Computed values

Calculations on Al₂CuZr [P4/mmm] with DFT (LDA) yield a volume of 15.5 Å³/atom.